Computed values

Formula & Space group & Theory & Theoretical least direct gap [eV] \\
\hline
sarcopside Fe$_{3}$(PO$_{4}$)$_{2}$ & - & r²SCAN+U & 3.25 \\
K$_{2}$P$_{3}$ & Fmmm, orthorhombic & HSE06 & 1.30 \\